Simulation summary

Pd on Au's site at the intrinsic stacking fault on (111) in Au [Fm-3m] (relative to its site in the bulk) was studied in r2SCAN (VASP) (remark: not checked against measurements), where its site energy at 1.2 Å from the fault center (hexagonal stacking) equals 0.059 eV, its segregation energy in a cubic-stacked layer 3.6 Å from the fault centre equals 0.024 eV, its segregation energy in a cubic-stacked layer 6.0 Å from the fault centre equals 0.005 eV and its segregation energy in a cubic-stacked layer 10.7 Å from the fault centre equals 0.000 eV.